DFT results

According to RPBE, W substituting for Si at the coherent interface of C54 TiSi2(001) with O-terminated α-quartz SiO2(0001) (one solute atom per 0.59 nm², matched at 1:1 surface cells, rotated by 0.1°, SiO2 strained by -2.9% and -3.4%, with a the shortest axis and c the longest) (remark: the same calculation in r2SCAN missed its lab check; an idealized interface, with no sites tried inside the SiO2; may depend strongly on the coverage; the conductor would break within itself first; the fracture surfaces are metastable; the bare oxygen-rich face may have a lower form) has a Rice-Wang change in the work of separation per solute atom (negative if embrittling) (solute on the TiSi2 fracture surface) of -0.38 eV.